Q: What does r2SCAN+rVV10 give for a freestanding anatase-phase (I41/amd) TiO<sub>2</sub> nanosheet with (101) faces and 6 cation layers (2×1 cell, bare, 1 Ta on Ti sites and 1 N on O sites per 39 Å² cell, dopants in the second cation layer) (remark: not checked against measurements)?
A: The distance between the closest pair of Ta and N atoms is 1.92 angstrom and the mean change in the vectors of bonds distant from the dopant sites is 0.00 angstrom.